We ran PBEsol+SOC on La2Pt5Si2 [P4/mmm, #123] (cell parameters taken from Y2Pt5Si2) (remark: doubtful) and found that its density of states within about 0.2 eV of the Fermi level is 0.535 states/eV per atom. When U2Mo [I4/mmm] is calculated with HSE03, the density of states within about 0.2 eV of the Fermi level is 1.656 states/eV per atom and the mean Fermi velocity is 2.826 10⁵ m/s. We ran MS0 on PSe2Sn2 [R-3m, #166] (-1.6% [11-20] uniaxial strain) and found that its density of states within about 0.2 eV of the Fermi level is 0.222 states/eV per atom. When CuHfPd2 [Pmmn, #59] is calculated with DFT-PBEsol, the density of states within about 0.2 eV of the Fermi level is 0.400 states/eV per atom and the energy relative to the I4/mmm structure is 15.64 meV/atom. We ran WC on MgMoZr2 [P4/mmm, #123] and found that its density of states within about 0.2 eV of the Fermi level is 0.963 states/eV per atom and its mean Fermi velocity is 3.207 10⁵ m/s. We ran DFT-PBEsol on Pt3HgIn2 [P4/mmm] and found that its density of states within about 0.2 eV of the Fermi level is 0.441 states/eV per atom. We ran DFT-r2SCAN on MoNiAg2Al6 [Amm2] (at 3 GPa) and found that its density of states within about 0.2 eV of the Fermi level is 0.282 states/eV per atom. When KSmTe2 [R-3m] is calculated with PBEsol+SOC, the density of states within about 0.2 eV of the Fermi level is 2.288 states/eV per atom, the largest spin moment on one atom is 5.244 μB and the largest orbital moment on one atom, in size is 2.002 μB.